Computed values

| Formula | Symmetry | Case | Theory | Mean outward displacement of first-shell atoms from the defect site [Å] | Maximum atomic displacement in the host lattice [Å] |
|---|---|---|---|---|---|
| monoclinic TaSnSe$_{4}$ | P2/m | neutral Va$_{Se}$ defect (next to 1 Sn and 2 Ta), 24 atoms per supercell | PBE+D3(BJ) | 0.354 | 0.493 |